Computed values

Calculations on an ordered Hf$_{0.5}$Ti$_{1.5}$CAs(11$\bar{2}$0) slab in P3m1 (4.8 Å thin film) with r²SCAN yield a mean NN distance of 2.198 angstrom, a distance between the top and bottom atomic planes of the slab of 3.961 angstrom and a separation of the closest pair of atoms of 2.038 angstrom. With PBEsol, we obtain for a (100)-oriented film of CaPd$_{4}$In$_{2}$ (thickness ≈ 12 Å, indices referred to the ordered cell, Mg substituted for the outermost Ca) a mean NN distance of 2.664 angstrom, a thickness d from the bottommost to the topmost atom of 9.713 angstrom and a substituent–host nearest-neighbor distance in the film of 2.648 angstrom. Calculations on a TaRh(1 0 1) slab in P4/mmm (18.2 Å thin film) with r²SCAN yield a mean NN distance of 2.701 angstrom, a distance between the top and bottom atomic planes of the slab of 16.15 angstrom and a separation of the closest pair of atoms of 2.627 angstrom. With HSE06, we obtain for a SrSnF$_{6}$(0 0 1) slab in Fm$\bar{3}$m (8.7 Å thin film) a mean NN distance of 2.014 angstrom, a distance between the top and bottom atomic planes of the slab of 8.471 angstrom and a separation of the closest pair of atoms of 1.901 angstrom. Calculations on a Pd$_{2}$NiAu(10$\bar{1}$0) slab in R$\bar{3}$m (4.8 Å thin film) with r²SCAN yield a mean NN distance of 2.521 angstrom, a distance between the top and bottom atomic planes of the slab of 4.289 angstrom and a separation of the closest pair of atoms of 2.362 angstrom. Calculations on a scandium(III) telluride(11$\bar{2}$0) slab in R$\bar{3}$ (7.0 Å thin film) with HSE06 yield a mean NN distance of 2.810 angstrom, a distance between the top and bottom atomic planes of the slab of 6.182 angstrom and a separation of the closest pair of atoms of 2.729 angstrom. With r²SCAN, we obtain for the (0001) surface of Ag4CuS2 in R-3m (14.2 Å film) a mean NN distance of 2.487 angstrom, a distance between the top and bottom atomic planes of the slab of 11.74 angstrom and a separation of the closest pair of atoms of 2.243 angstrom. Calculations on a La$_{6}$RhCo$_{2}$(10$\bar{1}$0) slab in P$\bar{3}$1m (12.1 Å thin film) with r²SCAN yield a mean NN distance of 2.627 angstrom, a distance between the top and bottom atomic planes of the slab of 10.11 angstrom and a separation of the closest pair of atoms of 2.480 angstrom. Calculations on the (110) surface of Ta8Nb3 in C2/m (4.4 Å film) with r²SCAN yield a mean NN distance of 2.630 angstrom, a distance between the top and bottom atomic planes of the slab of 3.219 angstrom and a separation of the closest pair of atoms of 2.582 angstrom. Calculations on an IrCo(0 0 1) slab in I4$_{1}$/amd (7.4 Å thin film) with PBEsol yield a mean NN distance of 2.520 angstrom, a distance between the top and bottom atomic planes of the slab of 5.448 angstrom and a separation of the closest pair of atoms of 2.512 angstrom. With r2SCAN+rVV10, we obtain for a free-standing 2D crystal of CrGe$_{2}$F$_{6}$ in P$\bar{1}$ (N = 2 layers) a mean NN distance of 1.871 angstrom, a thickness d from the bottommost to the topmost atom of 10.68 angstrom and a mean interlayer d-spacing of 6.381 angstrom. Calculations on a (001)-oriented film of Fe$_{2}$PdNi$_{6}$ (thickness ≈ 7 Å, indices referred to the ordered cell, Pt substituted for the outermost Ni) with PBEsol yield a mean NN distance of 2.491 angstrom, a thickness d from the bottommost to the topmost atom of 6.548 angstrom and a substituent–host nearest-neighbor distance in the film of 2.503 angstrom. Calculations on a Ti$_{3}$Cu$_{2}$Ga(1 0 1) slab in P4/mmm (10.8 Å thin film) with r²SCAN yield a mean NN distance of 2.633 angstrom, a distance between the top and bottom atomic planes of the slab of 9.765 angstrom and a separation of the closest pair of atoms of 2.557 angstrom. With r²SCAN, we obtain for the (010) surface of Sr2AuIn3 in Cm (9.7 Å film) a mean NN distance of 3.016 angstrom, a distance between the top and bottom atomic planes of the slab of 7.996 angstrom and a separation of the closest pair of atoms of 2.801 angstrom. Calculations on a Ti$_{3}$Nb$_{2}$C$_{2}$N$_{3}$(0 0 1) slab in I4/mmm (10.8 Å thin film) with r²SCAN yield a mean NN distance of 2.132 angstrom, a distance between the top and bottom atomic planes of the slab of 8.775 angstrom and a separation of the closest pair of atoms of 2.069 angstrom. With r²SCAN, we obtain for a Mg$_{7}$Zn$_{2}$Al$_{2}$(0 1 0) slab in C2/m (8.2 Å thin film) a mean NN distance of 2.743 angstrom, a distance between the top and bottom atomic planes of the slab of 6.926 angstrom and a separation of the closest pair of atoms of 2.668 angstrom. Calculations on a Co$_{2}$Sb$_{3}$(10$\bar{1}$1) slab in R$\bar{3}$c (5.2 Å thin film) with r²SCAN yield a mean NN distance of 2.418 angstrom, a distance between the top and bottom atomic planes of the slab of 3.783 angstrom and a separation of the closest pair of atoms of 2.187 angstrom. Calculations on a Sc$_{2}$IrPt(1 1 0) slab in P4/mmm (6.8 Å thin film) with r²SCAN yield a mean NN distance of 2.733 angstrom, a distance between the top and bottom atomic planes of the slab of 4.629 angstrom and a separation of the closest pair of atoms of 2.649 angstrom. Calculations on a (100)-oriented film of SrZnAsF (roughly 8 Å in thickness, outermost As sites occupied by Bi) with PBEsol yield a mean NN distance of 2.455 angstrom, a thickness d from the bottommost to the topmost atom of 7.292 angstrom and a substituent–host nearest-neighbor distance in the film of 2.590 angstrom. With r²SCAN, we obtain for the (100) surface of O'3-NaNiO2 in C2/m (5.0 Å film) a mean NN distance of 1.923 angstrom, a distance between the top and bottom atomic planes of the slab of 4.857 angstrom and a separation of the closest pair of atoms of 1.814 angstrom. With r²SCAN, we obtain for a Ti$_{5}$Co$_{3}$Al$_{2}$(1 0 1) slab in P4/mmm (11.3 Å thin film) (remark: doubtful) a mean NN distance of 2.574 angstrom, a distance between the top and bottom atomic planes of the slab of 11.05 angstrom and a separation of the closest pair of atoms of 2.408 angstrom. Calculations on the (010) surface of LiCdInSe3 in Cm (4.2 Å film) with HSE06 yield a mean NN distance of 2.513 angstrom, a distance between the top and bottom atomic planes of the slab of 2.739 angstrom and a separation of the closest pair of atoms of 2.489 angstrom. With r²SCAN, we obtain for a palladium monotelluride(11$\bar{2}$0) slab in R3m (22.1 Å thin film) a mean NN distance of 2.677 angstrom, a distance between the top and bottom atomic planes of the slab of 20.73 angstrom and a separation of the closest pair of atoms of 2.636 angstrom. With PBEsol, we obtain for a Sr$_{2}$RhGa$_{6}$(10$\bar{1}$0) slab in P$\bar{3}$m1 (10.4 Å thin film) a mean NN distance of 2.685 angstrom, a distance between the top and bottom atomic planes of the slab of 9.043 angstrom and a separation of the closest pair of atoms of 2.512 angstrom. With r²SCAN, we obtain for a Mg$_{6}$Pt$_{5}$Ag(0 0 1) slab in P2/m (20.5 Å thin film) a mean NN distance of 2.704 angstrom, a distance between the top and bottom atomic planes of the slab of 18.61 angstrom and a separation of the closest pair of atoms of 2.611 angstrom. With r²SCAN, we obtain for the (001) surface of Pt6Ni5P in Immm (5.7 Å film) a mean NN distance of 2.511 angstrom, a distance between the top and bottom atomic planes of the slab of 4.483 angstrom and a separation of the closest pair of atoms of 2.436 angstrom. With r²SCAN, we obtain for the (110) surface of ReGaSi in P4/nmm (11.2 Å film) a mean NN distance of 2.530 angstrom, a distance between the top and bottom atomic planes of the slab of 9.319 angstrom and a separation of the closest pair of atoms of 2.445 angstrom. With r²SCAN, we obtain for an Y$_{3}$AgZn$_{2}$(1 0 1) slab in P4/mmm (13.4 Å thin film) a mean NN distance of 3.027 angstrom, a distance between the top and bottom atomic planes of the slab of 12.25 angstrom and a separation of the closest pair of atoms of 2.931 angstrom. With r²SCAN, we obtain for a KRh$_{2}$As$_{2}$(1 0 0) slab in I4/mmm (7.9 Å thin film) a mean NN distance of 2.612 angstrom, a distance between the top and bottom atomic planes of the slab of 6.518 angstrom and a separation of the closest pair of atoms of 2.333 angstrom. Calculations on the (111) surface of Ra2Sn in Fm-3m (4.9 Å film) with HSE06 yield a mean NN distance of 3.775 angstrom, a distance between the top and bottom atomic planes of the slab of 2.648 angstrom and a separation of the closest pair of atoms of 3.775 angstrom. With r²SCAN, we obtain for a TiTaAl$_{4}$(0 1 0) slab in Cmcm (12.2 Å thin film) a mean NN distance of 2.714 angstrom, a distance between the top and bottom atomic planes of the slab of 10.36 angstrom and a separation of the closest pair of atoms of 2.664 angstrom. Calculations on a Ba$_{2}$GaSe(1 0 0) slab in Cmcm (9.4 Å thin film) with r²SCAN yield a mean NN distance of 3.054 angstrom, a distance between the top and bottom atomic planes of the slab of 7.818 angstrom and a separation of the closest pair of atoms of 2.524 angstrom.